The reaction [C2F3O2]* + MoO2Cl2 → Cl* + [C2F3O2]MoO2Cl at a full inhibitor layer of CF3COOH (bound by CF3COOH + NH2* → C2O2F3* + NH3; 3.4 per nm²) on amorphous Si<sub>3</sub>N<sub>4</sub> surface with 4.3 NH<sub>2</sub> nm⁻² and 4.3 NH nm⁻² (1.16 nm² of surface per supercell) was studied in r2SCAN+rVV10 (remark: not checked against measurements; its edge-sharing tetrahedra may be unusually reactive; one patch of a glass that a learned potential made; the slab has a lower form), where its transition-state energy (relative to the separated reactants) equals 1.30 eV, its activation barrier (from the adsorbed state) equals 2.13 eV, its reaction energy (from the separated reactants to the adsorbed products) equals 0.23 eV and its reaction energy (from the separated reactants to the separated products) equals 0.77 eV. Within rev-vdW-DF2//r2SCAN+rVV10, the reaction MoCp2H2 → MoH(C5H5)2* + H* (MoCp2H2 = bis(cyclopentadienyl)dihydridomolybdenum) at a full inhibitor layer of (dimethylamino)trimethylsilane (bound by SiMe3(NMe2) → SiC5H14N* + ½ H2; 2.0 per nm²) on clean Mo(110) (1.54 nm² of surface per supercell) (remark: not checked against measurements; the inhibitors move aside, over an unknown barrier; the top may be a constrained point on the way into the layer) is found to have a transition-state energy (relative to the separated reactants) of 0.39 eV and a shift of the transition-state energy by the inhibitor (inhibited less uninhibited surface, each at its best site) of 3.30 eV. The reaction Ru(tmm)(CO)3 → Ru(tmm)(CO)2* + CO* (Ru(tmm)(CO)3 = tricarbonyl(trimethylenemethane)ruthenium) at a full inhibitor layer of ethanethiol (bound by EtSH → C2H5S* + ½ H2; 6.3 per nm²) on clean Ru(0001) (1.57 nm² of surface per supercell) was studied in optB88-vdW//r2SCAN+rVV10 (remark: not checked against measurements; a higher saddle may lie on the way; a spectator ligand has slipped on or left its metal; an unconfirmed saddle; the inhibitors move aside, over an unknown barrier), where its transition-state energy (relative to the separated reactants) equals 2.37 eV, its activation barrier (from the adsorbed state) equals 2.82 eV and its shift of the transition-state energy by the inhibitor (inhibited less uninhibited surface, each at its best site) equals 5.51 eV. Within ωB97M-V//r2SCAN+rVV10, the reaction Hf(NMe2)4 → HfC8H24N4(H)* (in which the surface's O-H bond parts, with what it took from the surface in brackets; Hf(NMe2)4 = tetrakis(dimethylamido)hafnium) at a full inhibitor layer of pivalic acid (bound by tBuCOOH + OH* → C5H9O2* + H2O; 3.3 per nm²), less one molecule per cell, on amorphous HfO<sub>2</sub> with 6.7×10¹⁴ OH/cm² (1.19 nm² of surface per supercell) (remark: not checked against measurements; an unconfirmed saddle; one patch of a glass that a learned potential made) is found to have a transition-state energy (relative to the separated reactants) of -0.31 eV, an activation barrier (from the adsorbed state) of 0.87 eV and a shift of the transition-state energy by the inhibitor (inhibited less uninhibited surface, each at its best site) of 2.33 eV. Within HSE06-D3(BJ)//r2SCAN+rVV10, the reaction [C2H3O2]* + Ru(tmm)(CO)3 → [C2H3O2]Ru(tmm)(CO)2* + CO (Ru(tmm)(CO)3 = tricarbonyl(trimethylenemethane)ruthenium) at a full inhibitor layer of acetic acid (bound by AcOH + OH* → C2H3O2* + H2O; 4.5 per nm²) on hydroxylated monoclinic ZrO<sub>2</sub>(-111) with 4.5 bridging OH nm⁻² (1.33 nm² of surface per supercell) (remark: not checked against measurements) is found to have a transition-state energy (relative to the separated reactants) of 1.37 eV, an activation barrier (from the adsorbed state) of 2.14 eV, a reaction energy (from the separated reactants to the adsorbed products) of 1.01 eV and a reaction energy (from the separated reactants to the separated products) of 1.41 eV. The reaction [C2H3O2]* + HfCl4 → Cl* + [C2H3O2]HfCl3* at a full inhibitor layer of acetic acid (bound by AcOH + OH* → C2H3O2* + H2O; 4.1 per nm²) on amorphous MoO<sub>3</sub> slab with a surface OH density of 4.1 per nm², modeling the native oxide on molybdenum (1.46 nm² of surface per supercell) was studied in HSE06-D3(BJ)//r2SCAN+rVV10 (remark: not checked against measurements; a lower path may exist; a structure isn't fully relaxed; from a constrained structure, not a true saddle; one patch of a glass that a learned potential made; other bonds change too; the reference layer relaxed to a lower form), where its transition-state energy (relative to the separated reactants) equals -0.41 eV and its activation barrier (from the adsorbed state) equals 0.64 eV. Within ωB97M-V//r2SCAN+rVV10, the reaction O-[C3H9Si]* + HfCp2Me2 → O-Hf(C5H5)2Me* + [C3H9Si]Me (HfCp2Me2 = bis(cyclopentadienyl)dimethylhafnium) at a full inhibitor layer of (dimethylamino)trimethylsilane (bound by SiMe3(NMe2) + H* → SiC3H9* + C2H7N; 2.8 per nm²), less one molecule per cell, on amorphous SiO<sub>2</sub> with 4.1×10¹⁴ OH/cm² (1.45 nm² of surface per supercell) (remark: not checked against measurements; an unconfirmed saddle; one patch of a glass that a learned potential made; the slab has a lower form) is found to have a transition-state energy (relative to the separated reactants) of 1.28 eV and an activation barrier (from the adsorbed state) of 2.16 eV. Within r2SCAN+rVV10, the reaction [C2H3O2]* + Hf(NO3)4 → NO3* + [C2H3O2]Hf(NO3)3* at a full inhibitor layer of acetic acid (bound by AcOH → C2H3O2* + ½ H2; 7.4 per nm²) on clean W(110) (1.48 nm² of surface per supercell) (remark: not checked against measurements; from a constrained structure, not a true saddle) is found to have a transition-state energy (relative to the separated reactants) of 3.35 eV. Within ωB97M-V//r2SCAN+rVV10, the reaction Ru(EtCp)* + H2 → RuH(EtCp)* + H* (with that H on an atom that held the fragment) on amorphous Ta<sub>2</sub>O<sub>5</sub> (4.7 OH per nm²) with Ru(EtCp)2 chemisorbed at a surface O-H site as O-Ru(EtCp)* after loss of one ethylcyclopentadiene molecule (1.27 nm² of surface per supercell) (remark: not checked against measurements; one patch of a glass that a learned potential made; the slab has a lower form) is found to have a transition-state energy (relative to the separated reactants) of 0.87 eV and a reaction energy (from the separated reactants to the adsorbed products) of 0.21 eV. The reaction MoCl5 → MoCl4* + Cl* at a full inhibitor layer of (dimethylamino)trimethylsilane (bound by SiMe3(NMe2) + H* → SiC3H9* + C2H7N; 2.5 per nm²) on amorphous RuO<sub>2</sub> film on Ru(0001) bearing 3.8 OH/nm² (model of the native oxide on Ru) (1.57 nm² of surface per supercell) was studied in rev-vdW-DF2//r2SCAN+rVV10 (remark: not checked against measurements; its electronic state is in doubt; one patch of a glass that a learned potential made; the top may be a constrained point on the way into the layer), where its transition-state energy (relative to the separated reactants) equals 0.54 eV, its activation barrier (from the adsorbed state) equals 1.14 eV and its shift of the transition-state energy by the inhibitor (inhibited less uninhibited surface, each at its best site) equals 2.29 eV. Within r2SCAN+rVV10, the reaction [C2H5O]* + Hf(MeCp)2Me(OMe) → Me* + [C2H5O]Hf(MeCp)2(OMe) (Hf(MeCp)2Me(OMe) = methoxo(methyl)bis(methylcyclopentadienyl)hafnium) at a full inhibitor layer of ethanol (bound by EtOH → C2H5O* + ½ H2; 4.7 per nm²), less one molecule per cell, on clean Cu(111) (1.48 nm² of surface per supercell) (remark: not checked against measurements; a higher saddle may lie on the way; an unconfirmed saddle) is found to have a transition-state energy (relative to the separated reactants) of 0.20 eV and an activation barrier (from the adsorbed state) of 1.15 eV. Within r2SCAN+rVV10, the reaction Si-O + NH3 → Si-NH2 + H-O of one molecule with one Si-O bond in organosilicate glass (SiCOH) with one methyl group to three Si (modelled as Si30C10O55H30) (at one 1.62 Å bond picked for a low transition state, with the attacked Si bonded to 4 O, and the leaving O to 2 Si at an angle of 122° to the bond) (remark: barely checked against measurements; the glass is a bond-switching model; probably about 0.2 eV too low, to judge by coupled cluster on molecules) is found to have a transition-state energy (relative to the free gas and the empty glass) of 0.74 eV. Within RPBE//r2SCAN+rVV10, the reaction HfCp2Me2 → C12H15Hf* + H* (by C-H scission; HfCp2Me2 = bis(cyclopentadienyl)dimethylhafnium) on clean Pt(111) (1.07 nm² of surface per supercell) (remark: r2SCAN+rVV10 missed its lab check on barriers; its electronic state is in doubt) is found to have a transition-state energy (relative to the separated reactants) of 1.31 eV. The reaction SiH4 → SiH3* + H* on amorphous Al<sub>2</sub>O<sub>3</sub> with 7.2×10¹⁴ OH/cm² (1.11 nm² of surface per supercell) was studied in HSE06-D3(BJ)//r2SCAN+rVV10 (remark: r2SCAN+rVV10 missed its lab check on barriers; one patch of a glass that a learned potential made; the slab has a lower form), where its transition-state energy (relative to the separated reactants) equals 0.45 eV. Within r2SCAN on r2SCAN+rVV10 geometries, the reaction Zr-O + H2O → Zr-OH + H-O of one molecule with one Zr-O bond in amorphous-phase ZrSiO<sub>4</sub> (one representative scissile bond (2.23 Å), attacked Zr centre bound to 7 O, leaving-group O bound to 4 Zr at 97°, 109° and 140° to the scissile bond) (remark: barely checked against measurements; a learned potential made the glass; other bonds change too; probably about 0.2 eV too low, to judge by coupled cluster on molecules; the search is unsure in glasses with a metal; the attacked bond doesn't fully break) is found to have a transition-state energy (relative to the free gas and the empty glass) of 1.25 eV. The reaction Si-N + HF → Si-F + H-N of one molecule with one Si-N bond in hydrogenated amorphous silicon nitride (SiN:H) with 20% H (modelled as Si44N62H26) (at one 1.78 Å bond picked for a low transition state, with the attacked Si bonded to 4 N, and the leaving N to 1 H and 2 Si at angles of 112° and 133° to the bond) was studied in r2SCAN on r2SCAN+rVV10 geometries (remark: barely checked against measurements; the glass is a bond-switching model; probably about 0.2 eV too low, to judge by coupled cluster on molecules; the highest of 2 saddles; the attacked bond doesn't fully break; a higher saddle may lie on the way), where its transition-state energy (relative to the free gas and the empty glass) equals -0.20 eV and its activation barrier (from the molecule's lowest state beside the bond) equals 0.25 eV. The reaction [C6H4N3]* + Ru(EtCp)2 → EtCp* + [C6H4N3]Ru(EtCp)* (Ru(EtCp)2 = bis(ethylcyclopentadienyl)ruthenium) at a full inhibitor layer of benzotriazole (bound by benzotriazole → C6H4N3* + ½ H2; 5.0 per nm²) on bare (100) face of TiN (1.78 nm² of surface per supercell) was studied in rev-vdW-DF2//r2SCAN+rVV10 (remark: not checked against measurements; a surface atom is drawn up, over an unknown barrier; from a constrained structure, not a true saddle; its electronic state is in doubt), where its transition-state energy (relative to the separated reactants) equals 12.46 eV and its activation barrier (from the adsorbed state) equals 13.09 eV.